Simulation summary

## CoAlO$_{3}$ in R$\bar{3}$, (11$\bar{2}$0) surface, 4.8 Å slab
PBE+U results
electron affinity: 5.77 eV

## CdI2-type stannic selenide, freestanding sheet, 1 ML
PBE+D3(BJ) results
mean electron mass: 0.33 m_e

## ordered W$_{0.5}$Mo$_{0.5}$ in Cmme, (010) surface, 6.7 Å slab
r²SCAN results
work function: 4.85 eV

## TiMoS$_{2}$Se$_{2}$ in P3m1
GFN1-xTB (tight binding) results
remark: doubtful: it relaxed to a cell whose proportions differ from the given one's by over 8%
density of states within about 0.4 eV of the Fermi level: 0.491 states/eV per atom

## In$_{3}$GaAlP$_{5}$ in R3m
r²SCAN results
remark: doubtful: it includes the strain energy of another functional's geometry
energy of formation: -0.44 eV/atom

## platinum(IV) fluoride in Fdd2, (010) surface, 9.6 Å slab
WC results
remark: doubtful: it includes the strain energy of another functional's geometry
surface energy: 0.87 J/m2

## AlBN$_{2}$ in P3m1, neutral N vacancy (V$_{\mathrm{N}}$) (next to 1 Al and 3 B), biaxially strained by -1% in the (0001) plane, cell of 36 atoms
GGA-PBEsol results
remark: doubtful: the moment doesn't fit the electron count, so bands are partly filled on this k-mesh
net spin moment of the cell: 0.778 μB
largest spin moment on one atom: 0.042 μB

## Al3PAs2 in P3m1, neutral P vacancy, 24-atom cell
GGA-PBE results
remark: doubtful: the moment doesn't fit the electron count, so bands are partly filled on this k-mesh
net spin moment of the cell: 0.778 μB
largest spin moment on one atom: 0.048 μB

## LiRuGa2, (110) film, about 11 Å thick, with Ge for the outermost Ga
DFT-LDA results
density of states within about 0.2 eV of the Fermi level: 0.557 states/eV per atom

## hexagonal niobium diboride, +1.2% biaxial strain in the (0001) plane
GGA-PBEsol results
lattice constant a: 3.133 Å
lattice constant c: 3.255 Å
measured: unstrained NbB2 (AlB2 type, P6/mmm): a = 3.086, c = 3.318 Å

## CdI2-type nickel(IV) oxide, freestanding sheet, N = 2 layers
HSEsol results
ionization energy: 9.60 eV

## InGaAl2P4(11-20) surface in No. 160, 7.9 Å film
GGA-PBE results
electron affinity: 4.28 eV